Simulation summary

Cs3PS3 (space group R3m), +1.5% uniaxial strain parallel to [1-100] by r2SCAN+D3(BJ) => mean high-frequency relative permittivity 3.659, isotropically averaged refractive index n(λ → ∞) 1.913
Pd3TeS4Se (space group R3) by rVV10 => D(E) averaged from about 0.4 eV below to about 0.4 eV above EF 0.420 states/eV per atom, isotropic shear modulus μ (Hill approximation) 26.17 GPa, Young's modulus (Voigt–Reuss–Hill average) 68.62 GPa, elastic stiffness constant C11 137.8 GPa, elastic stiffness constant C12 53.10 GPa, elastic stiffness constant C13 39.41 GPa